## adsorbed SiHF on Rh(211)
optB88-vdW//rev-vdW-DF2 results
remark: the same calculation in rev-vdW-DF2 missed its lab check; some starts fell apart, so it may be short-lived
formation energy w.r.t. HF(g) + SiH$_{4}$(g) + H$_{2}$(g): -3.08 eV